Simulation summary

r2SCAN+rVV10 run on InMe3 adsorbed on bare β-Si3N4(0001), coverage 0.67 per nm², intact (remark: partly dissociated, with a bond stretched by over 18%; the surface is metastable, as it has a lower form; at best metastable, as a reacted form is lower in r2SCAN+rVV10) finished: minimum In-N distance between adsorbate In and surface N = 2.22 Å, minimum C-Si distance between adsorbate C and surface Si = 1.87 Å, largest In-C bond length change, adsorbed minus free molecule = 0.570 Å
r2SCAN+rVV10 run on InMe3 adsorbed on GaN(0001), with NH2 on three in four of the top Ga atoms and NH3 on the rest, coverage 0.95 per nm², intact (remark: the slab has an unscreened polarization field) finished: minimum In-N distance between adsorbate In and surface N = 2.53 Å, largest In-C bond length change, adsorbed minus free molecule = 0.020 Å
rev-vdW-DF2 run on InCl3 adsorbed on TiN(111) with a full monolayer of NH at the next N lattice sites, coverage 1.08 per nm², intact (remark: an idealized termination) finished: minimum In-N distance between adsorbate In and surface N = 2.36 Å